Computed values

| compound | symmetry | system | method | result |
|---|---|---|---|---|
| In4PAs3 | I212121 | - | PBEsol | energy relative to the P-4m2 order -0.956 meV/atom |
| Ni₃Ag₃Al₂ | Pmm2 | -1% isotropic strain within the (001) plane | EAM (force field) | volume 15 Å³ per atom |
| Al₂NP | R3m | - | PBE | lattice constant a 3.480 Å; lattice constant c 17.49 Å; density 2.688 g/cm³; mean distance to the nearest neighbour 2.040 Å |
| Ge₃Si₃N₈ | P6̄ | +1.6% isotropic strain within the (0001) plane | PBEsol | strain normal to the (0001) plane -0.632 % |